| crystal | case | theory | result |
|---|---|---|---|
| first transition state in the aqueous cleavage of the Si-Si bond of Si(OH)2-Si on an edge of a ten-atom cage cut from silicon and capped with H, as on a (100) face (a cluster model of silicon) by F⁻ with NH4⁺ | 3 further explicit waters, etchant at 1 mol/L, its parts already together, associative path; at this point: Si-F forms | ωB97M-V/SMD//B3LYP-D4 | Si-Si Wiberg bond order (bond to the leaving group) 0.84; intrinsic atomic orbital charge on the central Si 1.19 e; intrinsic atomic orbital charge on the leaving Si -0.06 e; Si-F Wiberg bond order (forming bond) 0.20 |
| first intermediate in the aqueous cleavage of the Si-Si bond of SiH3-SiH3 (a cluster model of silicon) by OH⁻ | no further explicit waters, etchant at 1 mol/L, associative path; at this point: adduct | ωB97M-V/SMD//B3LYP-D4 | Si-Si Wiberg bond order (bond to the leaving group) 0.74; intrinsic atomic orbital charge on the central Si 0.73 e; intrinsic atomic orbital charge on the leaving Si 0.11 e; Si-O Wiberg bond order (new bond) 0.46 |
| the second transition state in the aqueous oxidation of the Si-Si bond of Si(OH)-Si at a corner of a ten-atom cage cut from silicon and capped with H, as on a (111) face (a cluster model of silicon) by H2O2 with HCl | 3 further explicit waters, etchant at 1 mol/L, its parts already together, multistep oxidation; at this point: Si-O forms, Si-Si breaks, O-O breaks and H transfer | ωB97M-V/SMD//B3LYP-D4 | Si-Si Wiberg bond order (bond to the leaving group) 0.75; intrinsic atomic orbital charge on the central Si 0.82 e; intrinsic atomic orbital charge on the leaving Si 0.18 e |
| first intermediate in the aqueous cleavage of the Si-Si bond of Si(OH)3-SiH2PH2 (a cluster model of phosphorus-doped silicon) by HF2⁻ | 3 further explicit waters, etchant at 1 mol/L, associative path; at this point: adduct | ωB97M-V/SMD//B3LYP-D4 | Si-Si Wiberg bond order (bond to the leaving group) 0.84; intrinsic atomic orbital charge on the central Si 1.56 e; intrinsic atomic orbital charge on the leaving Si 0.27 e; Si-F Wiberg bond order (new bond) 0.43 |
| the first transition state in the aqueous cleavage of the Si-Si bond of SiH3-SiH3 (a cluster model of silicon) by F⁻ | no further explicit waters, etchant at 1 mol/L, associative path; at this point: Si-F forms | ωB97M-V/SMD//B3LYP-D4 | Si-Si Wiberg bond order (bond to the leaving group) 1.01; intrinsic atomic orbital charge on the central Si 0.39 e; intrinsic atomic orbital charge on the leaving Si 0.39 e |
| second transition state in the aqueous cleavage of the Si-Si bond of SiF2-Si on an edge of a ten-atom cage cut from silicon and capped with H, as on a (100) face (a cluster model of silicon) by water (helped by H3PO4) | 3 further explicit waters, etchant at 1 mol/L, associative path; at this point: Si-Si breaks and 2 H transfers | ωB97M-V/SMD//B3LYP-D4 | Si-Si Wiberg bond order (bond to the leaving group) 0.11; intrinsic atomic orbital charge on the central Si 1.59 e; intrinsic atomic orbital charge on the leaving Si -0.43 e |
| the second transition state in the aqueous cleavage of the Si-Si bond of SiH(OH)2-SiH3 (a cluster model of silicon) by HF with H3O⁺ | 3 further explicit waters, etchant at 1 mol/L, its parts already together, associative path; at this point: Si-Si breaks | ωB97M-V/SMD//B3LYP-D4 | Si-Si Wiberg bond order (bond to the leaving group) 0.23; intrinsic atomic orbital charge on the central Si 1.66 e; intrinsic atomic orbital charge on the leaving Si -0.28 e |
| second saddle point on the aqueous F⁻ cleavage path of the Si-Si bond of SiH₂(SiH₃)-SiH₃ (cluster model of silicon) | 4 further explicit waters, etchant at 1 mol/L, associative path; at this point: Si-O forms and Si-Si breaks | ωB97M-V/SMD//B3LYP-D4 | Si-Si Wiberg bond order (bond to the leaving group) 0.03; intrinsic atomic orbital charge on the central Si 0.88 e; intrinsic atomic orbital charge on the leaving Si -0.26 e |